| compound | space group | system | method | remark | result |
|---|---|---|---|---|---|
| FeCo4Ga | C2/m | interstitial Si | r²SCAN | with the framework broken | binding energy of a single interstitial Si atom -2.95 eV |
| MgZr2N | R-3m | Si interstitial defect | r²SCAN | - | binding energy of a single interstitial Si atom 0.20 eV; relaxation volume of one Si interstitial 8.4 Å³; Si-induced change in net cell magnetic moment (one atom added) 0.00 μ_B |